Simulation summary

the Ba-Au-In compound Ba3Au4In4 in Immm was studied in r²SCAN, where its L* (CIELAB colour) equals 81, its CIELAB a* equals -1, its CIE 1976 b* coordinate equals 13 and its C* equals 13.
Within r²SCAN, the Ba-Cu-Ga compound Ba3Cu6Ga5 in Immm is found to have a L* (CIELAB colour) of 79, a CIELAB a* of 0.00, a CIE 1976 b* coordinate of 8 and a C* of 8.
Within r²SCAN+rVV10, Sr3YSe4 (strontium yttrium selenide) in Cmmm is found to have a L* (CIELAB colour) of 36, a CIELAB a* of -3, a CIE 1976 b* coordinate of -13 and a C* of 14.
Within r²SCAN+rVV10, elemental antimony in Cmce is found to have a L* (CIELAB colour) of 81, a CIELAB a* of -1, a CIE 1976 b* coordinate of 0.00 and a C* of 1.
Within r²SCAN, the Ba-Mg-Au-Sn compound Ba2Mg3AuSn4 in P-4m2 is found to have a L* (CIELAB colour) of 75, a CIELAB a* of -2, a CIE 1976 b* coordinate of -8 and a C* of 8.
Within r²SCAN+rVV10, Sn2BiSb2 (tin bismuth antimonide) in R-3m is found to have a L* (CIELAB colour) of 96, a CIELAB a* of 0.00, a CIE 1976 b* coordinate of 0.00 and a C* of 0.00.
Within r²SCAN, Ca6PdAg5 in Cmmm is found to have a L* (CIELAB colour) of 87, a CIELAB a* of -3, a CIE 1976 b* coordinate of 17 and a C* of 18.
La2RuAl in P63cm was studied in r²SCAN, where its L* (CIELAB colour) equals 78, its CIELAB a* equals 0.00, its CIE 1976 b* coordinate equals -2 and its C* equals 2.
Ti2GaSi (titanium gallium silicide) in Amm2 was studied in r²SCAN, where its L* (CIELAB colour) equals 76, its CIELAB a* equals 3, its CIE 1976 b* coordinate equals 2 and its C* equals 4.
Within r²SCAN, Sr2Pt4Zn3Sn in P-4m2 is found to have a L* (CIELAB colour) of 83, a CIELAB a* of -2, a CIE 1976 b* coordinate of 7 and a C* of 8.
Within r²SCAN+rVV10, the Ni-Cu-Bi compound Ni2CuBi4 in Cmcm is found to have a L* (CIELAB colour) of 77, a CIELAB a* of 2, a CIE 1976 b* coordinate of -1 and a C* of 3.
Sr2IrPdN (strontium iridium palladium nitride) in P4/mmm was studied in r²SCAN, where its L* (CIELAB colour) equals 75, its CIELAB a* equals 0.00, its CIE 1976 b* coordinate equals -3 and its C* equals 3.
Fe6CoGe (iron cobalt germanide) in R-3m was studied in r²SCAN, where its L* (CIELAB colour) equals 79, its CIELAB a* equals -1, its CIE 1976 b* coordinate equals 6 and its C* equals 6.
Sr4Sb2N in I4/mmm was studied in r²SCAN+rVV10, where its L* (CIELAB colour) equals 52, its CIELAB a* equals -1, its CIE 1976 b* coordinate equals -13 and its C* equals 13.
Within r²SCAN, the Nd-Pt-Al compound NdPtAl in Pnma is found to have a L* (CIELAB colour) of 78, a CIELAB a* of 1, a CIE 1976 b* coordinate of 4 and a C* of 4.
HfPd8Sb2 (hafnium palladium antimonide) in Immm was studied in r²SCAN, where its L* (CIELAB colour) equals 78, its CIELAB a* equals 2, its CIE 1976 b* coordinate equals 1 and its C* equals 2.